Simulation summary

Within r2SCAN+rVV10, the reaction GeH4(g) → GeH3* + H* (dissociative adsorption) at the two atoms of one dimer (bare Si and bare Si) on bare Si(001)-2×1 surface with one Sn atom buried just below the reaction site (2.36 nm² slab cell) is found to have a Ge-Si internuclear distance across the new bond in the optimized product structure of 2.37 Å and a H-Si internuclear distance across the new bond in the optimized product structure of 1.49 Å.
Within r2SCAN+rVV10, the reaction GeH4(g) + H* → GeH3* + H2(g) (exchange with a surface group; the molecule's Ge atom gives one of its own H atoms to the leaving group, and takes the surface's) at a surface Si atom on H-covered Si(001)-2×1 (2.36 nm² cell) is found to have a Ge-Si internuclear distance across the new bond in the optimized product structure of 2.37 Å and a Ge-H internuclear distance across the new bond in the optimized product structure of 1.53 Å.
The reaction GeH4(g) → GeH3* + H* (dissociative adsorption) at the two atoms of one dimer (bare Si and bare Si) on clean Si(001)-(2×1) with one top-layer As neighbour that is not bonded to the reaction site, at the nearest like site (2.36 nm² slab cell) was studied in r2SCAN+rVV10, where its Ge-Si internuclear distance across the new bond in the optimized product structure equals 2.37 Å and its H-Si internuclear distance across the new bond in the optimized product structure equals 1.49 Å.
The reaction GeH4(g) → GeH3* + H* (dissociative adsorption) at the two atoms of one dimer (bare Si and bare Si) on clean Si(001)-2×1, with one Sb atom just under the site (2.36 nm² cell) was studied in r2SCAN+rVV10, where its Ge-Si internuclear distance across the new bond in the optimized product structure equals 2.37 Å and its H-Si internuclear distance across the new bond in the optimized product structure equals 1.49 Å.